DFT results

1. CdGa2HfO6 [P-3m1]: MACE-MPA-0 (machine-learned potential) volume 12.1 Å³ per atom
2. Sr2H3NO6 [P-62m], calcium substituting for strontium, site fraction 1/4: PBEsol+D3(BJ) (remark: doubtful: it includes the strain energy of another functional's geometry) substitution energy 0.12 eV
3. Ba2PtAs2 [C2/m], tellurium substituting for arsenic (3-fold site), site fraction 1/12: rev-vdW-DF2 density of states within about 0.4 eV of the Fermi level 0.419 states/eV per atom
4. BaCuAlSi2 [I-4m2], tin substituting for silicon, site fraction 1/10: OFR2 (remark: doubtful: it includes the strain energy of another functional's geometry) substitution energy -0.02 eV
5. cesium tetraiodomercurate (Cs2HgI4) [P2_1], neutral vacant iodine site (site 3 of 4), relative to the pure elements, supercell of 28 atoms: r²SCAN (remark: doubtful: it includes the strain energy of another functional's geometry) defect formation energy 2.29 eV
6. ZrSnSe4, 2D slab: HSEsol ionization potential 6.38 eV
7. Mg5Zn4(100) [I4/mmm], 4.4 Å thin film: r²SCAN mean distance to the nearest neighbour 2.724 Å, distance between the film's outermost nuclei 3.234 Å, shortest distance between two atoms 2.573 Å
8. YScPt4Al2 [P-6m2], neutral vacant aluminum site, relative to the pure elements, supercell of 32 atoms: SG4 (remark: doubtful: it includes the strain energy of another functional's geometry) defect formation energy 3.23 eV
9. SrMg2Zn2(100) [I4/mmm], 13.3 Å thin film: HSE06 calculated band gap 0.00 eV
10. CaCoPdGe2(100) [I-4m2], 4.1 Å thin film: PBEsol density of states within about 0.2 eV of the Fermi level 0.708 states/eV per atom, largest spin moment on one atom 0.000 μB
11. ScTiSi [P4/nmm]: AM05 density of states within about 0.4 eV of the Fermi level 0.926 states/eV per atom
12. Ga2Te3 [Cm], neutral Te vacancy (2-fold site), 35-atom cell, Te-rich: PBEsol defect formation energy 0.95 eV
13. Ir3Si [I4/mcm], gallium substituting for iridium (13-fold site), site fraction 1/24: BEEF-vdW density of states within about 0.4 eV of the Fermi level 0.583 states/eV per atom
14. Mg2La3Ag [P4/mmm], copper substituting for silver, site fraction 1/4: HSE06 density of states within about 0.4 eV of the Fermi level 0.841 states/eV per atom
15. Ir4Ni4Pd [I4/mmm]: PET-OMat-S (machine-learned potential) energy of formation 0.06 eV per atom
16. HfSn3O8 [Immm], neutral vacant oxygen site (site 2 of 3), supercell of 24 atoms: HSE06 calculated widest gap near the Fermi level 2.191 eV, calculated gap between filled and empty levels 2.191 eV
17. C14 Laves phase BaMg2(10-10), 17.0 Å thin film: LDA density of states within about 0.2 eV of the Fermi level 0.832 states/eV per atom
18. PdNi7 [Fm-3m], gold substituting for palladium, site fraction 1/4: HSE06 (remark: doubtful: the average over energy may be far from the value at the Fermi level itself, and can even change the other way) spin polarisation near the Fermi level -43.48 %
19. Bi2Sb2Ga2Te9, germanium substituting for antimony in a sheet, site fraction 1/4: r²SCAN substitution energy 0.82 eV
20. Ca3Zn2Ga(110) [P4/mmm], 10.2 Å thin film: LDA work function 2.21 eV
21. WMn2Si [Cmmm]: r²SCAN bulk modulus 291 GPa
22. NbMoPt4 [Pmmm], (110) surface, 6.8 Å film: r²SCAN surface energy 2.03 J/m²
23. Ga4Te2SeS, 2D slab: PBEsol ionization potential 5.48 eV
24. Fe6CoPd5(001) [Immm], 16.8 Å thin film: r²SCAN work function 4.49 eV
25. iron trigallide (FeGa3) [P4_2/mnm], ruthenium substituting for iron, site fraction 1/8: PBEsol substitution energy -0.27 eV
26. Nb4MoGe3(101) [I4/mcm], 9.0 Å thin film: HISS density of states within about 0.2 eV of the Fermi level 0.292 states/eV per atom
27. Ca8PN4 [F-43m]: PBEsol volume 22.0 Å³ per atom
28. Cd3Se2Te [Imm2], (010) surface, 6.6 Å film: HISS calculated smallest direct gap 2.328 eV
29. Mn3B4 [Immm]: HSE06 calculated band gap 0.00 eV [measured: band gap 0 eV (metallic, no gap)]
30. Mg2PdO4 [Imma], neutral Mg vacancy (4-fold site), 56-atom cell: r²SCAN net spin moment of the cell 1.97 μB, largest spin moment on one atom 0.556 μB
31. Li4Bi4SeS3 [Cm]: PET-OMAD-S+D3(BJ) (machine-learned potential) energy of formation -0.75 eV per atom
32. Zr2SSe2Te [Cm], 2D slab, 1L nanosheet: r2SCAN+D3(BJ) (remark: doubtful) electron affinity 5.13 eV